Calculated properties

AM05 gives ordered CaPdRuSi<sub>1.5</sub>Ge<sub>0.5</sub> in No. 5 a density of states within about 0.4 eV of the Fermi level of 0.417 states/eV per atom.
HISS predicts that Cu<sub>5</sub>Ag<sub>3</sub> in No. 65 has a density of states within about 0.4 eV of the Fermi level of 0.229 states/eV per atom.